Calculated properties

- anatase (titania), Fe replacing Ti, net spin 4 μB at charge +2 and 3 μB at charge +1: HSE06 hybrid DFT (remark: the same atoms are lower as another defect; the spin is unsure; the host itself traps this carrier about as well) (2+/+) thermodynamic transition level above the valence band edge 0.74 eV, (2+/+) thermodynamic transition level below the conduction band edge 2.94 eV
- amorphous HfO<sub>2</sub> with 6.7 OH groups/nm², surface Hf atom (bonded to 6 O, and to O of the adsorbate; 3.3 Å below the adsorbate-free surface's top heavy atom) beside intact adsorbed tBuOH, coverage 0.84 per nm²: HSE06 ΔSCF on r2SCAN+rVV10 geometries (remark: its lab check passed, but had no case like this; one small patch, and a learned potential made the glass; less sure for a transition metal in a compound) Hf 4f7/2 CLS relative to the substrate component 0.31 eV
- AlN(10-10), with one NH2 on each top Al and one H on each top N, surface N atom (bonded to 3 Al, and to Zn of the adsorbate; 1.8 Å below the adsorbate-free surface's top heavy atom) beside the adsorbed product of the step N-H* + ZnEt2 → N-ZnEt* + C2H6, coverage 1.08 per nm²: r2SCAN+rVV10 (remark: the product may have lower forms) shortest N-Al bond distance 1.86 angstrom, maximum N–Al bond length 1.88 angstrom, N–Zn bond length to the adsorbate 1.97 angstrom
- transition state in the aqueous cleavage of the Si-O bond of Si(CH=CH2)(CH3)2-OSiH3 (a cluster model of a silylated oxide or low-k film) by acid hydrolysis with H3O⁺, 3 further explicit waters, etchant at 1 mol/L, direct path with no adduct; at this point: Si-O forms, Si-O breaks and H transfer: B3LYP-D4/C-PCM r(Si–O_leaving) 1.805 angstrom, imaginary frequency magnitude 60 cm-1, forming Si–O bond distance 2.894 angstrom, ∠(forming bond, bond to LG) 177 °
- splitting of adsorbed MoO<sub>2</sub>Br<sub>2</sub> into adsorbed MoOBr<sub>2</sub> and one O adatom on the Si-terminated (112) face of tetragonal MoSi<sub>2</sub> precovered with oxygen at an areal density of 12.1 atoms/nm², 1.24 nm² cell: harmonic transition-state theory on optB88-vdW//rev-vdW-DF2 (remark: the same calculation in rev-vdW-DF2 missed its lab check on clean surfaces' barriers; the layer has a lower arrangement that the search missed; the surface itself rearranges; may include a further rebuilding of the surface; any barrier to entering the layer is left out; only an estimate, as no saddle converged; may be too fast, as any rise to the separated fragments isn't counted) log₁₀ of the reaction probability per gas-surface collision at 300 °C, without blocking by the layer 0.0
- H loss from adsorbed SiH<sub>2</sub>Cl<sub>2</sub> to give SiHCl<sub>2</sub>* and H* on the Ni/Si termination of NiSi(111) after preadsorption of 6.9 Cl atoms nm⁻², 1.16 nm² cell: optB88-vdW//rev-vdW-DF2 (remark: not checked against measurements; the layer rearranges into a higher form than its reference, and a lower one may exist) ΔE of reaction with adsorbates at infinite separation 0.35 eV
- SiFI3* → SiI3* + F* on Si-terminated HfSi(210) (b < c < a): rev-vdW-DF2 (remark: not checked against measurements; an adsorbate has partly split) ΔE of reaction with adsorbates at infinite separation -0.57 eV
- Ru2Al3 [I4/mmm], C trapped at a vacancy of Al, the lowest of the inequivalent Al sites, C next to 4 Ru and 1 Al: r2SCAN meta-GGA shortest carbon-ruthenium distance 2.05 angstrom, shortest carbon-aluminum distance 2.10 angstrom, distance from C to the nearest ideal Al lattice site (vacant) 0.93 angstrom
- F diffusion into the Si-terminated ZrSi<sub>2</sub>(021) surface, axes c < a < b, the most weakly bound atom of an adsorbed layer of 4.9 F atoms/nm² (3 per cell), with the others left on the surface, from its most stable site up to 2.58 Å deep to that 2.58 to 5.16 Å deep: rev-vdW-DF2 (remark: not checked against measurements; metastable, as a structure with another adatom moved lies lower; the saddle leads to a state with another adatom moved; not the effective barrier, as the route passes a lower minimum that would trap the atom) E<sub>TS</sub> − E<sub>IS</sub> without zero-point energy 0.48 eV
- reaction Pt(CH3)3(Cp)* → Pt(CH3)2(Cp)* + CH3* on Si-terminated PtSi(011) (axes b < a < c) precovered with 5.7 Cl per nm², 1.58 nm² cell: optB88-vdW//rev-vdW-DF2 (remark: the same calculation in rev-vdW-DF2 missed its lab check on clean surfaces' barriers; the surface itself rearranges) reaction barrier measured from the adsorbed reactant 1.01 eV, apparent activation energy relative to the gas-phase reactant 0.41 eV
- bare Ir(111), ordered monolayer of the alkyne C20H38 (R-C≡CH → RCC* + ½ H2, R = octadecyl): BEEF-vdW on rev-vdW-DF2 geometries (remark: not checked against measurements; a thicker slab probably binds a little more strongly; a small difference, which magnifies errors) ΔE<sub>rxn</sub> per additional molecule for a coverage change from 3.93 to 4.49 nm⁻² (exothermic if negative) -1.3 eV, ΔE<sub>rxn</sub> per additional molecule for a coverage change from 4.49 to 5.24 nm⁻² (exothermic if negative) -2.8 eV
- a Si dangling bond (backed by one Ge, one O and one Si) near the interface of SiO2 on Si0.5Ge0.5(001) strained to Si, 0.7 Å into the Si0.5Ge0.5 from interface 2, total charge 0, reaction: Si-H + HF → Si-F + H2: r2SCAN meta-GGA (remark: one path at one site in one model; not checked against measurements) E<sub>a</sub>,fwd 1.20 eV
- reactant complex of the gas-phase ligand exchange Rh(CH2CHCH2)3 + Al(N(CH3)2)3 → Rh(CH2CHCH2)2(N(CH3)2) + Al(CH2CHCH2)(N(CH3)2)2, singlet: ωB97X-D3(BJ) Al–C distance (bond formed in the reaction) 3.62 angstrom, Mayer bond order of the Al–C bond formed in the reaction 0.05
- amorphous In-Zn oxide (In:Zn = 5:1), O atom (bonded to 3 In and 1 Zn; 3.22 Å from the defect) at an O vacancy (charge 0; the missing O was bonded to 3 In; nearest metals In at 1.6 Å, In at 1.7 Å, In at 2.0 Å and In at 3.8 Å): LAK on r2SCAN geometries (remark: such values missed their lab check; a learned potential made the glass) oxygen-17 quadrupolar coupling C_Q -0.84 MHz
- CuInP<sub>2</sub>S<sub>6</sub>-type monolayer of CuYP<sub>2</sub>S<sub>6</sub>, in a form with no polar shift, on its own relaxed lattice: DFT-LDA (remark: not checked against measurements) energy relative to the polar phase 131.63 meV per 10-atom cell
- tantalum mononitride [#189], Cr interstitial: RPBE on r2SCAN geometries (remark: not checked against measurements; may not be converged with the cell's size) Cr defect formation energy (reference: elemental bulk Cr) 7.34 eV
- amorphous SiO2 with 4.1 F per nm², etch step (*O)SiF3 + HF(g) → *OH + SiF4(g) (HF breaking the last Si-O back bond; once the site has reacted with 2 HF), at the Si that starts bonded to F at 1.56, F at 1.57, F at 1.57 and O at 1.60 Å, whose 1.60 Å bond breaks, 1.45 nm² cell: r2SCAN+rVV10 (remark: one edge is a state of the slab's back; one patch of a glass that a learned potential made; one site of one small amorphous model; the surface is metastable, as it has a lower form) vacuum-referenced energy of the slab's lowest unoccupied state after reaction and desorption of any volatile product -1.98 eV
- gaseous AlMe2(PH3), name: dimethyl(phosphine)aluminium: G0W0@ωB97X-D3(BJ)//ωB97X-D3(BJ) (remark: not checked against measurements) vertical ionization energy from occupied level 1 (counted from the HOMO, degenerate levels as one) 6.2 eV, vertical ionization energy from occupied level 2 (counted from the HOMO, degenerate levels as one) 9.5 eV, vertical ionization energy from occupied level 3 (counted from the HOMO, degenerate levels as one) 9.7 eV, vertical ionization energy from occupied level 4 (counted from the HOMO, degenerate levels as one) 10.5 eV, vertical ionization energy from occupied level 5 (counted from the HOMO, degenerate levels as one) 10.7 eV, vertical ionization energy from occupied level 6 (counted from the HOMO, degenerate levels as one) 13.2 eV
- reaction Ru(Me-amd)2(CO)2* → Ru(Me-amd)2(CO)* + CO* on Ru(0001), Me-amd: N,N'-dimethylacetamidinate: r2SCAN+rVV10//rev-vdW-DF2 (remark: this method puts whole depositions too far uphill) ΔE of reaction with adsorbates at infinite separation -0.25 eV
- encounter complex for gas-phase conversion of WO<sub>2</sub>Cl<sub>2</sub> and Al(C<sub>2</sub>H<sub>5</sub>)<sub>3</sub> into WO<sub>2</sub>(C<sub>2</sub>H<sub>5</sub>)Cl and Al(C<sub>2</sub>H<sub>5</sub>)<sub>2</sub>Cl by ligand exchange, singlet: PW6B95-D3(BJ)//ωB97X-D3(BJ) (remark: not checked against measurements) H − H(separated reactants) at 298 K -73.8 kJ mol⁻¹
- SiH<sub>2</sub>I<sub>2</sub> adsorbate on the clean (111) surface of palladium, coverage 0.95 per nm², reacted: split into SiH (on Pd), H (on Pd) and 2 × I (on Pd), 1 Si-H and 2 I-Si bonds opened: vdW-DF2 (remark: the same calculation in r2SCAN+rVV10 missed its lab check) reaction energy for chemisorption from the gas, with reaction at the surface (negative = exothermic) -3.32 eV
- gas-phase dissociative electron attachment e⁻ + LaEt3 → LaEt2 + C2H5⁻: B2GP-PLYP-D3(BJ)//ωB97X-D3(BJ) (remark: not checked against measurements) thermodynamic threshold (T = 0 K) 3.02 eV
- excess boron atom in a-Ti<sub>35</sub>Si<sub>22</sub>N<sub>43</sub>, in one cell, at the highest saddle of the easiest endless path, with nearby atoms N 1.44, Ti 2.14, Ti 2.23, Ti 2.30 Å away, without zero-point energy: r2SCAN meta-GGA (remark: not checked against measurements; an unconverged hop may be higher; for H in metallic glasses such barriers are mostly above the measured ones; a learned potential made the glass) activation energy for B permeation per atom, with respect to α-rhombohedral B 1.50 eV, activation barrier for diffusion 2.18 eV
- hafnium zirconate [#7], F replacing O adjacent to Si replacing Hf, polar orthorhombic phase, Hf and Zr in alternate (001) planes, charge 0, spin 1/2, on the O site with 2 Hf and 1 Zr at a mean 2.11 Å, about C1 symmetry, nucleus: Zr with 7 O at 2.10 to 2.29 Å, 3.3 Å from the atom with the most spin: DD-PBE0 on HSE06 geometries (remark: this charge is never the stable one; the isotropic part lacks core polarization) ⁹¹Zr dipolar hyperfine term T (A∥ = a<sub>iso</sub> + 2T) -0.89 MHz
- iridium monosilicide [#62], Co impurity, rich limits set by the pure elements or spontaneous vacancies, ignoring other compounds: r2SCAN meta-GGA (remark: not checked against measurements) equilibrium activation energy for diffusion by the interstitial mechanism, relative to its most stable site (Ir-rich limit) 2.50 eV, equilibrium activation energy for diffusion by the interstitial mechanism, relative to its most stable site (Si-rich limit) 3.96 eV
- clean wurtzite ZnO(10-10) slab, ordered monolayer of the carboxylic acid C13H23F3O2 (R-COOH → RCOO* + H*, R = 12,12,12-trifluorododecyl, H* on a surface anion), 3.98 molecules per nm², 2 per cell: optB88-vdW on rev-vdW-DF2 geometries (remark: not checked against measurements) energy of reaction per attached molecule starting from the unfunctionalised substrate and the gas (negative if downhill) -3.55 eV
- bare Rh(111), C atom (in C4H10NSi; bonded to 3 H and C; one of 2 alike) of reacted SiH3(NEt2) (split into C4H10NSi (on Rh) and 3 × H (on Rh)), coverage 1.01 per nm²: r2SCAN ΔSCF on r2SCAN+rVV10 geometries (remark: not checked against measurements; other products may be lower) initial-state part of the C 1s shift (relative to C bonded to 3 H and C in gaseous SiH3(NEt2), after adding the adsorbate-free surface's work function) 0.85 eV
- 4H-carborundum, B replacing Si adjacent to vanadium replacing Si, in its lowest form at each charge: HSE06 hybrid DFT (remark: the pair may not be bound; not checked against measurements) change in charged-state formation energy at E<sub>F</sub> = VBM, q = -2, hydrostatic ΔV/V = -1.5% -1 meV, change in charged-state formation energy at E<sub>F</sub> = VBM, q = -2, hydrostatic ΔV/V = +1.5% -3 meV, formation energy at -2% (001) biaxial strain relative to the unstrained crystal, charge state -2, Fermi level at the valence band maximum -136 meV, formation energy at +2% (001) biaxial strain relative to the unstrained crystal, charge state -2, Fermi level at the valence band maximum -288 meV, strain-induced shift in formation energy for the lowest-energy defect orientation, uniaxial stress along [100], -1% strain, q = -2, E<sub>F</sub> = E<sub>VBM</sub> -128 meV, strain-induced shift in formation energy for the lowest-energy defect orientation, uniaxial stress along [100], +1% strain, q = -2, E<sub>F</sub> = E<sub>VBM</sub> -92 meV
- the reaction Cu(iPr-amd)* → Cu* + iPr-amd* on Al/Cu-terminated η2-CuAl(001) (axes b < c < a), iPr-amd: N,N'-diisopropylacetamidinate: rev-vdW-DF2 d<sub>TS</sub>(Cu-N), breaking bond 3.22 angstrom, abs(ν<sub>imag</sub>) at the TS, rigid slab 41 cm-1, q<sub>ads</sub>(TS), net Bader charge -1.37 e, ΔZPE‡ (forward) -0.02 eV
- amorphous SiO2 between W(110) electrodes with 1.8 more O per nm², O atom (bonded to 1 Si at 1.66 Å and 3 W at 2.12 to 2.34 Å; 2.8 Å from the defect's centre; 1.5 Å outside the electrode's outer plane) at interstitial O (1.2 Å outside the electrode's outer plane) in a stack: LAK ΔSCF on r2SCAN geometries (remark: atoms' shifts narrowly missed their lab check; one small model of the interface; the stack has a lower, rebuilt form; the oxide's binding energies are probably too high) O 1s CEBE (zero at E<sub>F</sub>, scale calibrated to one measured line) 531.89 eV
- amorphous phase of In-Ga-Zn-O with 1:3:2 cation stoichiometry, O atom (of a hydroxyl; neighbours Ga at 1.95 Å (which has 5 O), Ga at 1.99 Å (5 O); H at 0.974 Å; 0.97 Å from the defect) at interstitial H (charge +1; as a hydroxyl; nearest metals Ga at 2.5 Å, Ga at 2.5 Å, Ga at 3.3 Å, Zn at 3.4 Å and Ga at 3.5 Å): HSE06 on r2SCAN geometries (remark: such values missed their lab check; a learned potential made the glass) oxygen-17 quadrupolar coupling C_Q 8.66 MHz, η (EFG) 0.56
- V_N defect in the interface region of a-Al<sub>2</sub>O<sub>3</sub> on a-Si<sub>3</sub>N<sub>4</sub>, 3.1 Å into the amorphous Si3N4 from interface 2, at a site bonded to 3 Si: HSE06 hybrid DFT (remark: one site in one model) net spin polarization N↑ − N↓ in charge state +1 0.00 Bohr magnetons, minimum Si–Si distance across the vacancy (q = +1) 2.47 angstrom